## Ag4Al (Immm)
r²SCAN results
density of states within about 0.2 eV of the Fermi level: 0.232 states/eV per atom
shear modulus (Hill average): 30.09 GPa
Young's modulus (Hill average): 82.61 GPa
Poisson's ratio (Hill average): 0.373
longitudinal speed of sound in a polycrystal: 4.045 km/s
transverse speed of sound in a polycrystal: 1.823 km/s

## LiAgCu (P3m1)
rMS-RPBEl results
density of states within about 0.2 eV of the Fermi level: 0.286 states/eV per atom
mean Fermi velocity: 10.42 10⁵ m/s

## Ir₄Ni (R3̄m), biaxial ε∥ = -1%, (0001) plane
r²SCAN results
density of states within about 0.2 eV of the Fermi level: 1.092 states/eV per atom
energy relative to the unstrained cell: 6.678 meV/atom
mean in-plane stress, positive in tension: -8.056 GPa

## TiRhAg (C2/c)
SG4 results
density of states within about 0.2 eV of the Fermi level: 0.521 states/eV per atom